Calculated properties

A surface Ir atom (bonded to H and 9 Ir, and to C of the adsorbate; 0.1 Å above the adsorbate-free surface's top heavy atom) beside reacted dicobalt hexacarbonyl tert-butylacetylene (split into C10H9Co2O4 (on Ir), 2 × CO (on Ir) and H (on Ir)) on pristine iridium (111) substrate (coverage 0.63 × 10¹⁴ cm⁻²) was studied in RPBE ΔSCF on r2SCAN+rVV10 geometries (remark: its lab check passed, but had no case like this; other products may be lower), where its core-level Ir 4f7/2 binding energy (from the Fermi level, calibrated to one measured line) equals 60.56 eV and its core-level Ir 4f7/2 binding-energy shift (relative to the substrate's own line) equals -0.25 eV.